* K2NbSbO6 in Fm-3m: PET-OMAD-S (machine-learned potential) V/N 13 Å³/atom
* monoclinic Ba₂S₄SrZn in P2/m: MACE-MPA-0 (machine-learned potential) formation enthalpy -1.5 eV per atom